hcp Co (P63/mmc), P on Co's site / RPBE / site-projected magnetic moment at the solute, μ_solute 0.0 μ_B / change in total magnetic moment due to the defect -2.4 μ_B
nickel (Ni), Cu_Ni / PBEsol / site-projected magnetic moment at the solute, μ_solute 0.0 μ_B / change in total magnetic moment due to the defect -1.1 μ_B